{"formula": "atomic hydrogen adsorbate on unpassivated TiC(100)", "case": "at an adsorbate coverage of 0.82 per square nanometre", "xc": "vdW-DF2", "shortest H-C bond length between adsorbate and surface [Å]": 1.12}
{"formula": "atomic H adsorbed on bare diamond(100), with symmetric dimers (2×1)", "case": "coverage 0.99 per nm²", "xc": "r²SCAN+rVV10", "shortest H-C bond length between adsorbate and surface [Å]": 1.09}